Calculated properties

| Formula | Symmetry | Case | Method | Surface energy γ [J/m2] |
|---|---|---|---|---|
| IrAl3 | P63/mmc | (0001) surface, ending in Al over IrAl | r2SCAN meta-GGA | 1.52 |
| hexagonal SrAs2O6(10-12) slab | P63/mcm, hexagonal | terminated by 2 O over As | r2SCAN meta-GGA | 0.75 |
| HgCdTe2 | P-4m2 | (100) surface, ending in half a plane of HgTe over CdTe | r2SCAN+rVV10 | 0.38 |
| monoclinic ZrTeSeS(10-1) slab | P21/m, monoclinic | terminated by Te over S | r2SCAN+rVV10 | 0.37 |
| orthorhombic OsBr4(001) slab | Pbca, orthorhombic | terminated by 2 Br over Os | r2SCAN+rVV10 | 0.15 |
| orthorhombic Bi2OS2(010) slab | Cmc21, orthorhombic | terminated by S over Bi | r2SCAN meta-GGA | 0.35 |
| hexagonal Na3Bi(0001) slab | P63/mmc, hexagonal | terminated by Na over NaBi | r2SCAN+rVV10 | 0.33 |
| orthorhombic MnAl6(111) slab | - | terminated by Al over Al and Al | r2SCAN meta-GGA | 1.19 |